First-principles data

Formula	Space group	Case	Method	Result
Al2Pt3La	Cmcm, #63	-	HSE	density of states within about 0.4 eV of the Fermi level 0.384 states/eV per atom
triiron silicide	Fm-3m, #225	Pt(Fe) (next to 4 Fe and 4 Si), substituted fraction x = 1/24	r²SCAN	density of states within about 0.4 eV of the Fermi level 0.674 states/eV per atom; spin polarisation near the Fermi level -38.50 %; net spin moment of the cell 51.37 μB; largest spin moment on one atom 2.728 μB